| compound | symmetry | case | functional | remark | result | experiment |
|---|---|---|---|---|---|---|
| TaW6 | Fmmm, no. 69 | - | GFN1-xTB (tight binding) | - | V/N 17.0 Å³/atom | - |
| RuO4 | C2/c, no. 15 | external pressure of 8 GPa | vdW-DF-C09 | - | V/N 11.5 Å³/atom | - |
| TaNb3P4 | Pm, no. 6 | +1% [001] uniaxial strain | DFT (PBE) | - | V/N 17.3 Å³/atom | - |
| MnFeCoNi5 | Pmm2, no. 25 | - | MACE-MPA-0 (machine-learned potential) | - | bulk elastic modulus 189 GPa | - |
| RbCuTiN2 | P-4m2, no. 115 | +1.5% [100] uniaxial strain | DFT (LDA) | - | calculated electronic band gap 0.60 eV | - |
| CoSb3 skutterudite | - | - | DFT (PBE) | - | formation energy from the elements -0.18 eV atom⁻¹ | formation enthalpy = -16 kcal/mol (single crystal, 298 K) |
| ScCd4 | I4/m, no. 87 | -3% strain along [001], no Poisson relaxation | DFT (PBE) | doubtful: it includes the strain energy of another functional's geometry | energy difference ΔE with respect to the unstrained lattice 27.21 meV/atom | - |
| NaBaZrBiO6 | F-43m, no. 216 | ε_biax = -1.2% in the (001) plane | HSE06@PBE | - | calculated smallest direct gap 3.073 eV | - |
| Pb2GeSe3 | P3m1, no. 156 | ordered, space group P3m1, 33% unlike pairs | PET-MAD-S 1.6 (machine-learned potential) | doubtful: the cells may differ in a second way, such as a distortion that only some of them made, so their differences needn't come from the stated change | E_rel (reference: P-3m1 ordering, 33% unlike pairs) 0.266 meV/atom | - |
| InGaPSb | Pm, no. 6 | ε_biax = -1.5% in the (001) plane | DFT (PBE) | - | a 6.982 Å; length of lattice vector b 4.206 Å; lattice parameter c 7.521 Å; crystal density 5.072 g/cm3; average nearest-neighbor distance 2.518 Å; shortest center-to-vertex distance in the Ga coordination polyhedron 2.384 Å | - |
| SbGa2BN4 | Cm, no. 8 | external pressure of 5 GPa | DFT (PBE) | - | mean density of states in a window of roughly ±0.2 eV centred on E_F 0.090 states/eV per atom | - |
| Co2NiSi6 | P-3m1, no. 164 | - | DFT (PBE) | - | formation energy from the elements -0.45 eV atom⁻¹ | - |
| cubic perovskite GeTiO3 | - | external pressure of 3 GPa | DFT (PBE) | - | G_VRH 86.46 GPa; Hill-averaged Young's modulus 225.7 GPa; elastic constant C11 331.6 GPa; elastic constant C12 123.5 GPa; elastic constant C44 76.36 GPa | - |
| Ba2LaNbO6 | C2/m, no. 12 | ε_biax = -3.6% in the (001) plane | PET-OMAD-S (machine-learned potential) | - | minimum optical phonon frequency ω_min at the Γ point (imaginary modes negative) 107.6 1/cm | - |
| GeSi5N8 | Pm, no. 6 | ε_biax = +2.25% in the (001) plane | LAK | - | calculated electronic band gap 4.67 eV | - |
| ScGaN2 | P4/mmm | - | DFT (PBE) | - | crystal density 5.499 g/cm3; average nearest-neighbor distance 2.203 Å; a 3.115 Å; lattice parameter c 4.440 Å; average distance from the Ga site to its 6 nearest neighbors 2.208 Å | - |